Computed values

When the (112) surface of lutetium copper silicide (LuCu2Si2) [I4/mmm, No. 139] (slab: large) is calculated with RPBE, the RPBE adsorption energy of H is -0.451 eV.
When the (001) surface of lead yttrium oxide (PbYO) [P4/nmm, No. 129] is calculated with RPBE, the RPBE adsorption energy of H is -0.64 eV.
We ran RPBE on the (110) surface of Fe-Ga compound Fe13Ga3 [Pm-3m, No. 221] (slab: large) and found that its RPBE adsorption energy of H is -0.68 eV, its RPBE adsorption energy of S is -2.33 eV and its hydrogen adsorption energy minus sulfur adsorption energy calculated with the RPBE functional is 1.65 eV.
We ran RPBE on the (110) surface of terbium nickel germanide (Tb3Ni6Ge2) [Im-3m, No. 229] and found that its RPBE adsorption energy of H is -1.01 eV, its RPBE adsorption energy of Cl is -2.51 eV and its hydrogen adsorption energy minus chlorine adsorption energy calculated with the RPBE functional is 1.51 eV.